Simulation summary

ZrPtS4 in P-1 by DFT-LDA -> m_e* 0.85 mₑ
ordered Hf0.25Zr0.5Ti0.25O2 in R-3m by DFT (PBEsol) -> m_e* 2.10 mₑ
Ba2SnTiO6 in Amm2 by DFT (PBE) -> m_e* 0.43 mₑ
chalcopyrite CuBS2, -1.2% biaxial strain in the (001) plane by DFT-LDA -> m_e* 0.45 mₑ